First-principles data

* Ti3MoRu3Co (P4mm), +1% biaxial strain in the (100) plane: PBEsol density of states within about 0.2 eV of the Fermi level 0.607 states/eV per atom, spin polarisation near the Fermi level -7.11 %, largest spin moment on one atom 1.257 μB, energy relative to the unstrained cell 3.524 meV/atom, mean in-plane stress, positive in tension 4.068 GPa